Simulation summary

With r2SCAN, we obtain for the (110) surface of InGa2Al2N5 (I4mm) (6.4 Å film) a calculated smallest direct gap of 1.187 eV.
Calculations on Tl2ZrSe3 (P21/m) with PBEsol yield a calculated smallest direct gap of 0.286 eV.
With HISS+SOC, we obtain for Cs2Cd2OSe2 (C2/m) a calculated smallest direct gap of 2.839 eV and a hole mass (harmonic mean over directions) of 0.775 m_e.
With GAM, we obtain for a sheet of Hf2S3Se (Pm) (2 layers) a calculated smallest direct gap of 1.065 eV.
Calculations on a (100)-oriented surface of Cs2PtH4 (cesium platinum hydride) (P42/mnm) (film thickness 9.1 Å) with r2SCAN yield a calculated smallest direct gap of 3.316 eV.
With HSE06, we obtain for a (100)-oriented surface of KAu3Sn3 intermetallic (Pmmn) (film thickness 4.7 Å) (remark: doubtful: the gap is so narrow that the bands may be crossed or inverted) a calculated smallest direct gap of 0.219 eV.
With HSE06+D3, we obtain for HfZrSnS6 (hafnium zirconium tin sulfide) (R3) a calculated smallest direct gap of 1.957 eV.
With PBEsol, we obtain for a (010)-oriented surface of Zr2NiS4 (zirconium nickel sulfide) (Cm) (film thickness 3.6 Å) a calculated smallest direct gap of 0.865 eV.
Calculations on Sb6SSe3Te5 (Cm) with r2SCAN+D4 yield a calculated smallest direct gap of 0.329 eV.
Calculations on the (10-10) surface of CdO (P63/m) (4.9 Å film) with HSE06 yield a calculated smallest direct gap of 0.684 eV. When bulk CdO (rock salt, Fm-3m) is measured, the smallest direct gap is 2.3 eV.
With HISS, we obtain for a (100)-oriented surface of ordered Rb0.8K0.2F (I4/m) (film thickness 8.8 Å) a calculated smallest direct gap of 7.224 eV.
Calculations on HgZn2Te3 (Cc) with HSE06 yield a calculated smallest direct gap of 1.320 eV.
Calculations on a (11-20)-oriented surface of CdHg2ZnS4 (cadmium mercury zinc sulfide) (P3m1) (film thickness 10.1 Å) with r2SCAN yield a calculated smallest direct gap of 1.454 eV.
With HSE06, we obtain for ilmenite-type SnTiO3 (R-3) a calculated smallest direct gap of 2.311 eV.
With HSE06, we obtain for a (11-20)-oriented surface of ordered AlAs0.5Sb0.5 (P3m1) (film thickness 4.2 Å) a calculated smallest direct gap of 2.474 eV.
Calculations on a (11-20)-oriented surface of MgPbSnSe3 (magnesium lead tin selenide) (P3m1) (film thickness 8.3 Å) with LDA yield a calculated smallest direct gap of 1.550 eV.
With HSE06, we obtain for a (100)-oriented surface of CdZn2O3 (cadmium zinc oxide) (I-4m2) (film thickness 5.0 Å) a calculated smallest direct gap of 2.202 eV.
Calculations on a (11-20)-oriented surface of ordered In0.75Al0.25As (P3m1) (film thickness 10.5 Å) with HISS yield a calculated smallest direct gap of 1.922 eV.
With optB88-vdW, we obtain for a (11-20)-oriented surface of Mg2CdZnTe4 (magnesium cadmium zinc telluride) (R3m) (film thickness 4.5 Å) a calculated smallest direct gap of 2.696 eV.
Calculations on a (100)-oriented surface of TlIn4I5 (thallium indium iodide) (Immm) (film thickness 4.8 Å) with HSE06 yield a calculated smallest direct gap of 3.351 eV.
Calculations on ordered AgCl0.5Br0.5 (Fmm2) with HSE06 yield a calculated smallest direct gap of 2.705 eV.
Calculations on a (11-20)-oriented surface of MgPb4S2Se3 (R3m) (film thickness 6.2 Å) with HISS+SOC (remark: doubtful: the cells may differ in a second way, such as a distortion that only some of them made, so their differences needn't come from the stated change) yield a calculated smallest direct gap of 1.023 eV.
With HSE06, we obtain for a (001)-oriented surface of BaAu2SiSe4 (I222) (film thickness 4.1 Å) a calculated smallest direct gap of 2.863 eV.
Calculations on the (11-20) surface of SrAgBi (P63mc) (7.3 Å film) with HSE06 yield a calculated smallest direct gap of 0.377 eV.